DFT results

formula	symmetry	theory	remark	enthalpy of formation [eV/atom]
trigonal Ga₂BP₃	P3m1	PET-OMAD-S (machine-learned potential)	-	-0.20
Si4Ge3	C2/m	DFT-PBE	-	0.38
tetragonal ScPb₂AsO₆	P4/mmm	DFT-PBEsol	-	-1.74
orthorhombic Ba₂FeNbO₆ (barium iron niobate)	Amm2	DFT-PBEsol	doubtful: it includes the strain energy of another functional's geometry	-2.60
NaBiS2	I41/amd	DFT-PBEsol	-	-0.75
tetragonal ScTaO₄ (scandium tantalate)	P4̄m2	DFT-PBE	-	-3.04
rhombohedral ordered InP₀.₆As₀.₄	R3m	SevenNet-l3i5 (machine-learned potential)	-	-0.23
orthorhombic K₂Li₂GeSe₄	Fddd	DFT-PBEsol	doubtful: it includes the strain energy of another functional's geometry	-0.96